First-principles data

Calculations on one Cd atom on free-standing monolayer 1H-MoTe2 with two Te vacancies, one in each face and as close as they can be (at the transition state for passing through) with r²SCAN+rVV10 yield a distance from the sheet's mid-plane of 1.33 Å, a Bader charge of Cd of 0.17 e, a Hirshfeld moment of Cd of 0.06 μB, a net spin moment of 2 μB, a shortest Cd-Mo distance of 2.76 Å and a deformation energy of the sheet of 2.41 eV.